Calculated properties

intermetallic PdAg$_{4}$Sn [C2/m, #12] was studied in PBEsol, where its density of states within about 0.2 eV of the Fermi level equals 0.320 states/eV per atom, its shear modulus (Hill average) equals 30.09 GPa, its Young's modulus (Hill average) equals 83.33 GPa, its Poisson's ratio (Hill average) equals 0.385, its longitudinal speed of sound in a polycrystal equals 3.887 km/s and its transverse speed of sound in a polycrystal equals 1.682 km/s.
HfO$_{2}$ (hafnium oxide) [P4$_{2}$/nmc, #137] (biaxially strained by -2.4% in the (001) plane) was studied in PBEsol, where its energy relative to the unstrained cell equals 25.62 meV/atom and its mean in-plane stress, positive in tension equals -15.97 GPa.